First-principles data

Sc2CrF8(110) slab (C2/m, No. 12), 5.1-Å-thick slab
functional: PBEsol
net moment: 0.36 μB/atom

FeCo4Ir7 (P2/m, No. 10)
functional: r2SCAN
net moment: 0.93 μB/atom

Fe2Co2Ni(100) slab (I4mm, No. 107), 4.9-Å-thick slab
functional: r2SCAN
net moment: 2.11 μB/atom

CrRu3Al2 (Cmmm)
functional: WC
net moment: 0.15 μB/atom